Calculated properties

According to LAK on r2SCAN geometries, GaAs (F-43m) at a substitutional Be doping level of 3.4×10²⁰ cm⁻³ (Ga-site dopant fraction x = 1.56%) (neutral dopants in a periodic supercell, undoped r2SCAN lattice parameters, without SOC) (remark: the same calculation in HSE06 missed its lab check) has a rise of the absorption edge (undoped host with as many holes in rigid bands) of 0.281 eV, an optical effective mass (undoped host with as many holes in rigid bands) of 0.410 m_e and a unscreened plasma energy (undoped host with as many holes in rigid bands) of 1.07 eV.
At the r²SCAN level, GaAs (F-43m) at a substitutional Mg doping level of 6.9×10²⁰ cm⁻³ (Ga-site dopant fraction x = 3.12%) (neutral dopants in a periodic supercell, undoped r2SCAN lattice parameters, without SOC) (remark: the same calculation in HSE06 missed its lab check) shows a rise of the absorption edge of 0.422 eV, an optical effective mass of the holes of 0.427 m_e and a unscreened plasma energy of 1.49 eV.